Task: estimate the r2SCAN+rVV10 result for KHC5O4S2 (P21/c).
Answer: EFG V_zz (K) 1.98 ×10²¹ V/m², EFG asymmetry parameter η at the K site 0.06, magnitude of the K quadrupole coupling constant 2.89 MHz, max. NQR freq. (K) 1.45 MHz, EFG V_zz (H) 0.91 ×10²¹ V/m² and EFG asymmetry parameter η at the H site 0.47

Task: estimate the DFT-r2SCAN result for Hf4SbAsP2 (P-6m2).
Answer: EFG V_zz (Sb) -2.31 ×10²¹ V/m², EFG asymmetry parameter η at the Sb site 0.00, magnitude of the Sb quadrupole coupling constant 30.4 MHz, max. NQR freq. (Sb) 9.11 MHz, EFG V_zz (As) -1.26 ×10²¹ V/m² and EFG asymmetry parameter η at the As site 0.00

Task: estimate the DFT-r2SCAN result for ScCo5P3 (Pnma).
Answer: EFG V_zz (Sc) 0.80 ×10²¹ V/m², EFG asymmetry parameter η at the Sc site 0.87, magnitude of the Sc quadrupole coupling constant 4.27 MHz and max. NQR freq. (Sc) 0.840 MHz

Q: What does r2SCAN+U+rVV10 give for CsV(C₂O₄)₂·6H₂O (C2/m, no. 12)?
A: The EFG V_zz (Cs) is -7.37 ×10²¹ V/m², the EFG asymmetry parameter η at the Cs site is 0.54, the magnitude of the Cs quadrupole coupling constant is 0.611 MHz, the max. NQR freq. (Cs) is 0.127 MHz, the EFG V_zz (V) is -8.36 ×10²¹ V/m² and the EFG asymmetry parameter η at the V site is 0.77.

Task: estimate the DFT-r2SCAN result for AgScS₂ (silver scandium sulfide) (P3̄m1, no. 164).
Answer: EFG V_zz (Ag) -0.94 ×10²¹ V/m², EFG asymmetry parameter η at the Ag site 0.00, EFG V_zz (Sc) -0.013 ×10²¹ V/m², EFG asymmetry parameter η at the Sc site 0.00, magnitude of the Sc quadrupole coupling constant 0.068 MHz and max. NQR freq. (Sc) 0.015 MHz

Q: What does r2SCAN+rVV10 give for Rb2BaCdSb2 (Pmc21)?
A: The EFG V_zz (Ba) is 5.09 ×10²¹ V/m², the EFG asymmetry parameter η at the Ba site is 0.13, the magnitude of the Ba quadrupole coupling constant is 29.0 MHz, the max. NQR freq. (Ba) is 14.6 MHz, the EFG V_zz (Cd) is -4.24 ×10²¹ V/m² and the EFG asymmetry parameter η at the Cd site is 0.77.

Task: estimate the DFT-r2SCAN result for RbAlO2 (Fd-3m).
Answer: EFG V_zz (Rb) 0.00 ×10²¹ V/m², EFG V_zz (Al) 0.00 ×10²¹ V/m², EFG V_zz (O) 2.63 ×10²¹ V/m², EFG asymmetry parameter η at the O site 0.00, magnitude of the O quadrupole coupling constant 1.63 MHz and max. NQR freq. (O) 0.488 MHz

Q: What does DFT-r2SCAN give for intermetallic La₃Mg₇In₂ (R3̄m, no. 166)?
A: The EFG V_zz (In) is -9.30 ×10²¹ V/m², the EFG asymmetry parameter η at the In site is 0.00, the magnitude of the In quadrupole coupling constant is 174 MHz and the max. NQR freq. (In) is 28.9 MHz.